Task: estimate the r²SCAN result for the (Mg$_{\mathrm{In}}$–P$_{\mathrm{In}}$) defect complex in zincblende InP (charge 0, C1 symmetry, local vibrational mode: the 10th highest of 12 found about its light atoms, in a phonon gap) (remark: further local modes may be missing).
Answer: fraction of the mode's kinetic energy on a nearby In atom (3rd largest contribution among 3 such atoms) 0.06, fraction of the mode's kinetic energy on one P atom 2.61 Å from the defect P atom 0.04 and angle of the mode eigenvector to a ⟨110⟩ axis at the defect's magnesium atom 19 degrees

Q: What does r²SCAN give for the (P$_{\mathrm{Si}}$–O$_{\mathrm{i}}$) defect complex in 4H-SiC (4H polytype, charge -1, Cs symmetry, local vibrational mode: the 4th highest of 5, mostly of atoms other than the defect's O and P, in a phonon gap)?
A: The squared amplitude of the normalised mass-weighted eigenvector on a C atom 1.88 Å from the defect P, larger of 2 such values is 0.42, the fraction of the mode's kinetic energy localized on the defect's P atom is 0.08, the lesser of the fractional contributions to the mode kinetic energy from the 2 C neighbours 1.88 Å away from the P of the defect is 0.07, the mode kinetic energy fraction on the larger contributor of 2 nearby C atoms is 0.07, the kinetic energy fraction of the mode localized on a Si neighbor at 1.80 Å from the defect O is 0.04 and the normalised kinetic energy distribution (KED) weight of the C atom contributing less to the mode out of 2 nearby is 0.03.

Task: estimate the r²SCAN result for the (C$_{\mathrm{O}}$–N$_{\mathrm{O}}$) defect complex in o-HfO$_{2}$ (Pca2$_{1}$, No. 29) (charge 0, at a 4-fold site of O, C1 symmetry, local vibrational mode: the only one, mainly a stretch of N-C).
Answer: fraction of the mode's kinetic energy localized on the defect's C atom 0.57 and fraction of the mode's kinetic energy localized on the defect's N atom 0.42

Q: What does r²SCAN give for the (C$_{\mathrm{O}}$–Si$_{\mathrm{Hf}}$) defect complex in HfZrO$_{4}$ (Pc, No. 7) (polar orthorhombic phase, Hf and Zr in alternate (001) planes, charge +2, at a 4-fold site of O, C1 symmetry, local vibrational mode: the 2nd highest of 3, mainly a stretch of O-Si) (remark: may lie within the host's longitudinal optical band)?
A: The fraction of the mode's kinetic energy on one O atom 1.69 Å from the defect Si atom is 0.42, the fraction of the mode's kinetic energy localized on the defect's Si atom is 0.23, the fraction of the mode's kinetic energy localized on the defect's C atom is 0.04 and the fraction of the mode's kinetic energy on one O atom 1.82 Å from the defect Si atom is 0.02.

Q: What does r²SCAN give for interstitial O in cubic Y2O3 (Ia-3) (charge +2, C1 symmetry, local vibrational mode: the highest of 2)?
A: The fraction of the mode's kinetic energy localized on the defect's O atom is 0.54, the mode KE fraction on an O neighbour at 1.47 Å from the defect O (higher value of 2 such neighbours) is 0.25, the kinetic energy distribution (KED) fraction of the mode for O at 1.47 Å from the defect O (lower-share atom of 2) is 0.20 and the angle of the mode eigenvector to a ⟨110⟩ axis at the defect's oxygen atom is 18 degrees.

Q: What does r²SCAN give for O$_{\mathrm{P}}$ in zincblende GaP (charge +1, C3v symmetry, local vibrational mode: the highest of 2 found about its light atoms, 2-fold degenerate) (remark: may lie within the host's longitudinal optical band)?
A: The fraction of the mode's kinetic energy localized on the defect's O atom is 0.60, the fraction of the mode's kinetic energy on a nearby P atom (largest contribution among 3 such atoms) is 0.04, the fraction of the mode's kinetic energy on a nearby P atom (2nd largest contribution among 3 such atoms) is 0.04 and the fraction of the mode's kinetic energy on a nearby P atom (3rd largest contribution among 3 such atoms) is 0.04.

Q: What does r²SCAN give for the (Si$_{\mathrm{Al}}$–O$_{\mathrm{i}}$) defect complex in alpha-Al$_{2}$O$_{3}$ (charge -3, C1 symmetry, local vibrational mode: the only one found about its light atoms, mostly of atoms other than the defect's Si and O) (remark: may depend on the cell's size and k-points)?
A: The fraction of the mode's kinetic energy on one O atom 1.78 Å from the defect Si atom is 0.51, the fraction of the mode's kinetic energy on one O atom 1.72 Å from the defect Si atom is 0.20, the fraction of the mode's kinetic energy localized on the defect's O atom is 0.08 and the kinetic energy fraction of the mode localized on an O atom near the defect is 0.08.

Task: estimate the r²SCAN result for the (Al$_{\mathrm{Si}}$–V$_{\mathrm{O}}$) defect complex in sinoite (Si$_{2}$N$_{2}$O) (charge -1, C1 symmetry, local vibrational mode: the 2nd highest of 2, mostly of atoms other than the defect's Al, in a phonon gap).
Answer: fraction of the mode's kinetic energy on one N atom 1.85 Å from the defect Al atom 0.34, fraction of the mode's kinetic energy on one N atom 1.87 Å from the defect Al atom 0.24, mode kinetic energy fraction on the larger contributor of 2 nearby Si atoms 0.07, normalised kinetic energy distribution (KED) weight of the Si atom contributing less to the mode out of 2 nearby 0.06 and fraction of the mode's kinetic energy localized on the defect's Al atom 0.04

Task: estimate the r²SCAN result for P$_{\mathrm{Si}}$ in ZrSiO$_{4}$ (I4$_{1}$/amd, No. 141) (charge +1, D2d symmetry, local vibrational mode: the only one) (remark: may lie within the host's longitudinal optical band).
Answer: fraction of the mode's kinetic energy localized on the defect's P atom 0.30, fraction of the mode's kinetic energy on an O atom 1.54 Å from the defect's P (largest fraction among 4 such atoms) 0.11, fraction of the mode's kinetic energy on an O atom 1.54 Å from the defect's P (2nd largest fraction among 4 such atoms) 0.11, mode kinetic energy fraction on O at 1.54 Å from the defect P atom (3rd highest value among 4 such neighbors) 0.11, E$_{kin}$(atom)/E$_{kin}$(mode) for O at 1.54 Å from the defect P (rank 4 of 4 such atoms, largest share first) 0.11 and angle between the c axis and the displacement of the defect P atom 0 degrees

Task: estimate the r²SCAN result for the (Ge$_{\mathrm{C}}$–C$_{\mathrm{i}}$) defect complex in diamond (C) (charge -1, Cs symmetry, local vibrational mode: the 5th highest of 5 found about its light atoms, mostly of atoms other than the defect's C) (remark: the defect has a further local mode, which wasn't calculated).
Answer: fraction of the mode's kinetic energy on one C atom 1.40 Å from the defect C atom 0.25, fraction of the mode's kinetic energy on one C atom 1.38 Å from the defect C atom 0.14, fraction of the mode's kinetic energy on a nearby C atom (largest contribution among 3 such atoms) 0.14, fraction of the mode's kinetic energy on one C atom 1.32 Å from the defect C atom 0.10, fraction of the mode's kinetic energy on a nearby C atom (2nd largest contribution among 3 such atoms) 0.06 and fraction of the mode's kinetic energy localized on the defect's C atom 0.04

Q: What does r²SCAN give for C on Ge's site next to interstitial F in diamond-cubic Ge (Fd-3m) (at the measured lattice, charge -1, C2v symmetry, local vibrational mode: the 2nd highest of 3) (remark: the cell may be too small)?
A: The fraction of the mode's kinetic energy localized on the defect's C atom is 0.94, the squared amplitude of the normalised mass-weighted eigenvector on a Ge atom 2.09 Å from the defect C, larger of 2 such values is 0.03, the lesser of the fractional contributions to the mode kinetic energy from the 2 Ge neighbours 2.09 Å away from the C of the defect is 0.03 and the angle of the mode eigenvector to a ⟨110⟩ axis at the defect's carbon atom is 0 degrees.

Task: estimate the r²SCAN result for the (Sb$_{\mathrm{Si}}$–O$_{\mathrm{i}}$) defect complex in zincblende SiGe (F$\bar{4}$3m, No. 216) (an ordered alloy, charge -1, Cs symmetry, local vibrational mode: the 2nd highest of 8).
Answer: fraction of the mode's kinetic energy localized on the defect's O atom 0.57, squared amplitude of the normalised mass-weighted eigenvector on a Si atom 1.75 Å from the defect O, larger of 2 such values 0.20, lesser of the fractional contributions to the mode kinetic energy from the 2 Si neighbours 1.75 Å away from the O of the defect 0.20 and angle of the mode eigenvector to a ⟨100⟩ axis at the defect's oxygen atom 5 degrees